Simulation summary

- SrIr2SiGe (space group I4mm): TM formation enthalpy -0.8 eV atom⁻¹
- IrCu (space group Pm-3m): MS-B86bl formation enthalpy 0.3 eV atom⁻¹